Compound	Space group	System	Theory	Specific surface energy [J/m2]
tetragonal CeMn₂Ge₂	I4/mmm	(100) slab, 7.9 Å thick film	PET-OMat-S (machine-learned potential)	1.53